Computed values

## FrAu₃Se₂ [C2/m, #12]
DFT-r2SCAN results
volume: 32.3 Å3/atom

## Sn₆Se₂S₃ [C2, #5]
DFT-r2SCAN results
volume: 26.2 Å3/atom